Calculated properties

Task: estimate the HSE06 + SOC result for electrons in AgBi(SO4)2 (R-3).
Answer: maximum S²σ/τ at 300 K 3.7 ×10¹⁰ W/(m K² s), maximum S²σ/τ at 600 K 4.9 ×10¹⁰ W/(m K² s) and maximum S²σ/τ at 900 K 4.3 ×10¹⁰ W/(m K² s)

Q: What does HSE06 + SOC give for n-type carriers in N4 Sr1 Ta2 (Cmcm)?
A: The maximum S²σ/τ at 300 K is 3.3 ×10¹⁰ W/(m K² s), the maximum S²σ/τ at 600 K is 9.2 ×10¹⁰ W/(m K² s) and the maximum S²σ/τ at 900 K is 17 ×10¹⁰ W/(m K² s).

Q: What does r2SCAN + SOC give for n-type carriers in monoclinic zirconium molybdate (C2/c)?
A: The maximum S²σ/τ at 300 K is 6.7 ×10¹⁰ W/(m K² s), the maximum S²σ/τ at 600 K is 15 ×10¹⁰ W/(m K² s) and the maximum S²σ/τ at 900 K is 20 ×10¹⁰ W/(m K² s).

Q: What does r2SCAN + SOC give for holes in paratellurite (tellurium dioxide)?
A: The maximum S²σ/τ at 300 K is 24 ×10¹⁰ W/(m K² s), the maximum S²σ/τ at 600 K is 43 ×10¹⁰ W/(m K² s) and the maximum S²σ/τ at 900 K is 52 ×10¹⁰ W/(m K² s).